First-principles data

According to r2SCAN with spin-orbit coupling, triclinic NbTaCs8As2S6 [P1] has an overall single-axis fraction of the CBM spin texture (r2SCAN) of 82 % and a valley splitting at the valence band maximum (r2SCAN) of 71 meV.